CaGe₂O₅ (P1̄), Ca-site Cr (CrCa), 1 in every 4 substituted by r2SCAN meta-GGA => M_tot per cell 4 μ_B, maximum spin magnetic moment on a single atom 3.310 μ_B
MnCrF₅ (C2/c), Cr-site Cd (CdCr), x_Cd = 25% by vdW-DF2 => M_tot per cell 28 μ_B, maximum spin magnetic moment on a single atom 4.449 μ_B
MnPd₉Ga₂ (P4/mmm), neutral vacancy on the Pd sublattice (VPd) (site 3 of 4), 48-atom supercell by r2SCAN meta-GGA (remark: not the ground state; doubtful) => M_tot per cell 18.02 μ_B
H₆NC₂OCl (P2₁/m), N-site Si (SiN), 1 in every 4 substituted by PBEsol+D3 => M_tot per cell 1 μ_B, maximum spin magnetic moment on a single atom 0.188 μ_B
ordered Rb₀.₇₅K₀.₂₅H (Pm3̄m), neutral vacancy on the H sublattice (VH) (next to 6 Rb), 32-atom supercell by r2SCAN meta-GGA => M_tot per cell 1 μ_B, maximum spin magnetic moment on a single atom 0.020 μ_B
Sr4NiO6 (R-3c), neutral Ni vacancy, 44-atom cell by GGA-PBEsol => M_tot per cell 4 μ_B, maximum spin magnetic moment on a single atom 0.309 μ_B
Ag2TcI6 (R-3), Re substituting for Tc, 1 in 4 by HSE06 hybrid DFT (remark: doubtful: the cells may be in different spin or electronic states, so their differences needn't come from the stated change) => M_tot per cell 6 μ_B
In5GaP5Sb (Pmm2), neutral P vacancy (site 4 of 5), 24-atom cell by GGA-PBEsol (remark: doubtful) => M_tot per cell 0.442 μ_B, maximum spin magnetic moment on a single atom 0.042 μ_B